## cubic Y2O3 (Ia-3), Hf on Y's site, charge -1, on the Y site with 6 O at 2.25 to 2.33 Å
DFT-r2SCAN results
remark: such values missed their lab check, which had only other elements
Y 3d ΔBE (initial state, defective minus perfect crystal, 2-atom average at 3.8 Å from the defect center): -0.20 eV
initial-state chemical shift of the yttrium 3d binding energy for one atom 4.4 Å from the centre of the defect, referenced to the perfect lattice: -0.33 eV